DFT results

* Ni_Pt in free-standing monolayer 1T-PtS2: hybrid DFT (HSE06) (remark: a hybrid suits the metal reservoir poorly; not checked against measurements) formation energy when neutral (from fcc Ni and fcc Pt) 0.90 eV